{"formula": "Ag2 Sr1 Zn2", "sg": "I4/mmm", "xc": "WC", "volume [Å³/atom]": 21.0}
{"formula": "Sn2 Sr1 Te3", "sg": "P-3m1", "xc": "r²SCAN", "volume [Å³/atom]": 34.5}
{"formula": "ScPdCuZn", "sg": "F-43m", "xc": "MACE-MPA-0 (machine-learned potential)", "volume [Å³/atom]": 15.7}
{"formula": "Ga1 Hf2 Zn1", "sg": "Amm2", "xc": "r²SCAN", "volume [Å³/atom]": 18.2}